N_O + H near the interface of amorphous Al2O3 on amorphous InGaZnO4, 2.7 angstroms inside the InGaZnO4 (amorphous) from interface 2; TASK (remark: one site in one model; a metastable level in HSE06; the glass itself may hold the carrier; includes a wider rearrangement of the stack; an unsure charge correction; its depth differs with its charge; the same calculation in HSE06 missed its lab check); thermodynamic charge-state transition energy (+2/+1) measured from the valence band top of amorphous InGaZnO4: 1.54 eV
an O vacancy with added N near the interface of amorphous SiO2 on amorphous InGaZnO4, 6.4 Å into the amorphous InGaZnO4 from interface 1; HISS (remark: one site in one model; a metastable level in HSE06; includes a wider rearrangement of the stack; the same calculation in HSE06 missed its lab check); thermodynamic charge-state transition energy (+1/0) measured from the valence band top of amorphous InGaZnO4: 2.37 eV
interstitial-type O defect near the boundary of non-crystalline HfO2 on non-crystalline InGaZnO4, 0.5 Å into the amorphous HfO2 from interface 1, bonded to 1 Hf + 1 O + 1 Zn at charge 0, bonded to 1 Hf + 1 In + 1 Zn at charge -2; DFT (r2SCAN) (remark: one site in one model; one charge is only metastable; its depth differs with its charge; the same calculation in HSE06 missed its lab check); thermodynamic charge-state transition energy (0/-1) measured from the valence band top of amorphous InGaZnO4: 1.53 eV